DFT results

Within r2SCAN meta-GGA, Cu4 Ni1 Zn4 (space group I4/mmm) is found to have a reflectance (450 nm) of 58 %, a reflectance (550 nm) of 67 %, a reflectance (633 nm) of 73 % and a reflectance (650 nm) of 73 %.

Within r2SCAN meta-GGA, Co2 Fe1 (space group C2/m) is found to have an elastic constant (C11) of 390 GPa, an elastic constant (C12) of 79.4 GPa, an elastic constant (C13) of 127 GPa, an elastic constant (C22) of 375 GPa, an elastic constant (C23) of 140 GPa and an elastic constant (C33) of 328 GPa.

Ru1 Te5 Y6 (space group C2/m) was studied in r²SCAN+rVV10, where its states at the Fermi level per eV per atom of its element (Y 4d) equals 0.59, its states at the Fermi level per eV per atom of its element (Ru 4d) equals 0.11, its states at the Fermi level per eV per atom of its element (Te 5s) equals 0.004 and its states at the Fermi level per eV per atom of its element (Te 5p) equals 0.057.

Within r2SCAN meta-GGA, Al1 Co1 Sc1 (space group P-62m) is found to have a formation energy of -0.4 eV/atom.

Within r2SCAN meta-GGA, Ag3 Ca1 In3 (space group Pmmn) is found to have a field gradient Vzz (Ca) of -0.28 ×10²¹ V/m², a field gradient's asymmetry (Ca) of 0.42, a quadrupole coupling size (Ca) of 0.277 MHz and a highest NQR line (Ca) of 0.058 MHz.

Within r2SCAN meta-GGA, Ga4 Ir2 Pd1 Sr1 (space group R-3m) is found to have a states at Fermi level with spin-orbit coupling of 0.41 per eV per atom.

Within r2SCAN meta-GGA, Fe3 Ge1 Mn2 (space group I41/amd) is found to have a field gradient Vzz (Mn) of -2.72 ×10²¹ V/m², a field gradient's asymmetry (Mn) of 0.09, a quadrupole coupling size (Mn) of 21.7 MHz, a highest NQR line (Mn) of 6.50 MHz, a field gradient Vzz (Ge) of 0.58 ×10²¹ V/m² and a field gradient's asymmetry (Ge) of 0.00.

Ca2 Cu3 Zn1 (space group Fmmm) was studied in r2SCAN meta-GGA, where its field gradient Vzz (Zn) equals 6.23 ×10²¹ V/m², its field gradient's asymmetry (Zn) equals 0.03, its quadrupole coupling size (Zn) equals 18.4 MHz and its highest NQR line (Zn) equals 5.51 MHz.